compound & symmetry & case & method & hole mass (harmonic mean over directions) [m_e] & energy relative to the unstrained cell [meV/atom] & mean in-plane stress, positive in tension [GPa] \\
\hline
ordered Cd$_{0.5}$Zn$_{0.5}$Te & P3m1 & under biaxial strain of +1% in the (0001) plane & PBE & 0.177 & 1.360 & 0.732 \\